DFT results

[PBEsol] Ni2SnSb (P-6m2): elastic stiffness c13 = 96.38 GPa, elastic stiffness c33 = 201.3 GPa, elastic stiffness c44 = 85.10 GPa, ν (Hill average) = 0.307, longitudinal sound speed in the polycrystalline material = 4.859 km s⁻¹, transverse sound velocity v_t of the polycrystalline aggregate = 2.565 km s⁻¹